Computed values

With PBEsol, we obtain for BaRaZrSnO6 in F-43m a formation energy of -2.9 eV/atom. With r²SCAN, we obtain for tetragonal TiIrRhIn in I-4m2 ((001) plane strained biaxially by +1%, remaining dimensions unchanged) a mean distance to the nearest neighbour of 2.758 Å, a shortest distance from Ti to its first shell of neighbours of 2.758 Å and a longest distance from Ti to its first shell of neighbours of 3.014 Å. With HSE06, we obtain for cubic MgY3N in Pm-3m (-1.5% equibiaxial strain in (001)) a volume of 23 Å³/atom. Calculations on rhombohedral Na2ScO6Cl in R-3 with PBEsol yield a calculated band gap of 1.0 eV. With HSE06, we obtain for monoclinic CaMn2P2 in P2_1/m (remark: doubtful: it relaxed to a cell whose proportions differ from the given one's by over 8%) a magnetic moment of 2.0 μB/atom. Calculations on tetragonal AgGa2PTe2 in I-4m2 with HSE06 yield a calculated smallest direct gap of 0.959 eV. Calculations on tetragonal CsK4CuO2Se in P4/mmm (uniaxially strained by +1.5% along [001], zero transverse strain) with r2SCAN+D3(BJ)-ATM (remark: without LO-TO splitting) yield a highest zone-center phonon of 629 cm-1. Calculations on NiPdZn2As2 in P-4m2 with PBEsol+DMFT yield a largest lasting moment of a d shell in the paramagnet of 0.049 μB, a largest instantaneous moment of a d shell of 0.950 μB and a mass enhancement of the quasiparticles of 1.103.